Computed values

r2SCAN run on orthorhombic In2Au4BiSb in Amm2, #38, [010] axis strained uniaxially by +0.8% finished: a-axis lattice constant = 16.69 angstrom, lattice parameter b = 3.997 angstrom, unit cell dimension c = 10.77 angstrom, D_calc = 12.46 g/cm3, average nearest-neighbor distance ⟨d_NN⟩ = 2.832 angstrom, shortest bond length from In to its first coordination sphere = 2.842 angstrom
r2SCAN run on cubic Zr3TiN in Pm-3m, #221 finished: near-Fermi-level density of states (DOS, window half-width ≈ 0.2 eV) = 0.980 states/eV per atom
HSE06 run on CsIF2 in P63/mmc finished: formation energy per atom = -1.98 eV per atom
PBEsol run on VAu6Ni in P4/mmm finished: theoretical bandgap = 0.00 eV
r2SCAN+D3(BJ) run on monoclinic C2H6Mg in P21/c, #14 finished: average electron effective mass = 0.47 mₑ
r2SCAN run on trigonal Ir2CoNiSi2 in P3m1, #156 finished: a-axis lattice constant = 3.988 angstrom, unit cell dimension c = 10.53 angstrom, D_calc = 12.79 g/cm3, average nearest-neighbor distance ⟨d_NN⟩ = 2.392 angstrom
PBEsol+DMFT run on VNi5 in Cmmm finished: max. long-lived d moment (PM state) = 0.200 μB, maximum instantaneous local moment of a d shell = 1.896 μB, quasi-particle mass in units of the bare band mass = 1.539
PET-MAD-S 1.6 (machine-learned potential) run on Ga2Al4P3Sb3 in Pmm2 finished: formation energy per atom = -0.38 eV per atom